With r2SCAN+rVV10, we obtain for a two-dimensional structure of boron nitride in #187 (number of layers: 3) a cleavage energy of 0.4 J/m2.
Calculations on a sheet of BiSbSe2Te in R3m (3 layers) with PBE+D3(BJ) yield a cleavage energy of 0.5 J/m2.
With SevenNet-l3i5+D3(BJ) (machine-learned potential), we obtain for a sheet of ZrNCl in R-3m (1 layer) a cleavage energy of 0.3 J/m2.
With PET-OMat-S+D3(BJ) (machine-learned potential), we obtain for a two-dimensional structure of Ga2TeSe in #156 (layer count 1) a cleavage energy of 0.3 J/m2.
Calculations on a two-dimensional structure of MoSSe in #164 (number of layers: 3) with CHGNet 0.3.0+D3(BJ) (machine-learned potential) yield a cleavage energy of 0.5 J/m2.
With DFT (LDA), we obtain for a two-dimensional structure of rhombohedral bismuth iodide (layer count 1) a cleavage energy of 0.1 J/m2.
Calculations on a two-dimensional structure of 6R-tantalum(IV) sulfide (number of layers: 3) with PBE+D3(BJ) yield a cleavage energy of 0.6 J/m2.
With PBE+D3(BJ), we obtain for a two-dimensional structure of CdZnCl4 in #12 (number of layers: 2) a cleavage energy of 0.2 J/m2.
Calculations on a two-dimensional structure of rhombohedral chromium trichloride (layer count 1) with r2SCAN+rVV10 yield a cleavage energy of 0.2 J/m2.
Calculations on a sheet of 2H-WSSe in P63mc (3 layers) with r2SCAN+D3(BJ) yield a cleavage energy of 0.5 J/m2.
Calculations on a sheet of AgInI4 in P2/m (3 layers) with PBE+D3(BJ) yield a cleavage energy of 0.3 J/m2.
With PBE+D3(BJ), we obtain for a sheet of SnO in Pmn21 (3 layers) a cleavage energy of 0.4 J/m2.
With DFT (LDA), we obtain for a two-dimensional structure of BiSbSeTe2 in #160 (number of layers: 2) a cleavage energy of 0.3 J/m2.
With PBE+D3(BJ), we obtain for a two-dimensional structure of PtCdSb3 in #107 (number of layers: 3) a cleavage energy of 0.9 J/m2.
Calculations on a two-dimensional structure of cadmium(II) chloride in #166 (number of layers: 2) with vdW-DF-cx yield a cleavage energy of 0.3 J/m2.
With optB88-vdW, we obtain for a sheet of HfNBr in Pmmn (2 layers) a cleavage energy of 0.3 J/m2.
Calculations on a two-dimensional structure of thallous oxide in #166 (number of layers: 2) with PBE+D3(BJ) yield a cleavage energy of 0.4 J/m2.
With PBE+D3(BJ), we obtain for a two-dimensional structure of BiSbS2I2 in #26 (number of layers: 2) a cleavage energy of 0.6 J/m2.
With rev-vdW-DF2, we obtain for a two-dimensional structure of NbSSe in #160 (layer count 1) a cleavage energy of 0.4 J/m2.
Calculations on a sheet of rhombohedral Sb2Se3 in R-3m (1 layer) with MACE-MPA-0+D3(BJ) (machine-learned potential) yield a cleavage energy of 0.4 J/m2.
Calculations on a sheet of 3R-MoS2 in R3m (2 layers) with PET-MAD-S 1.6+D3(BJ) (machine-learned potential) yield a cleavage energy of 0.5 J/m2.
Calculations on a two-dimensional structure of magnesium tetrahydroaluminate in #164 (number of layers: 2) with DFT (LDA) yield a cleavage energy of 0.5 J/m2.
Calculations on a two-dimensional structure of HfSeTe in #156 (layer count 1) with rev-vdW-DF2 yield a cleavage energy of 0.3 J/m2.
With PET-OMAD-S+D3(BJ) (machine-learned potential), we obtain for a two-dimensional structure of 1T-hafnium disulphide in #164 (number of layers: 3) a cleavage energy of 0.7 J/m2.